First-principles data

* tetragonal Li2Hg3PbBi4 (#123), wavelength: 633, thickness: 10: GGA-PBEsol polarised reflectance contrast ΔR at 633 nm 3 points
* tetragonal Ta2NiH2 (#108): r²SCAN wavenumber of the softest optical phonon 80 cm⁻¹, maximum phonon frequency ω_max at the Gamma point (no NAC) 1369 cm⁻¹, in-phase vibration frequency of H and its periodic replicas 1214 cm⁻¹